{"compound": "Sc4SnTe4", "space_group": "C2/m", "method": "r2SCAN+rVV10", "Sc 3d orbital occupancy per atom": 1.8, "scandium 3d band centre (filled states only, Fermi level at zero) [eV]": -2.46, "Sn 5s orbital occupancy per atom": 1.5, "tin 5s band centre (filled states only, Fermi level at zero) [eV]": -7.38, "Sn 5p orbital occupancy per atom": 3.4, "tin 5p band centre (filled states only, Fermi level at zero) [eV]": -1.74}
{"compound": "CsKSeS", "space_group": "P3m1", "method": "r2SCAN+rVV10", "S 3p orbital occupancy per atom": 4.9, "barycentre of the filled part of the S 3p band referenced to the valence band edge Ev [eV]": -1.83}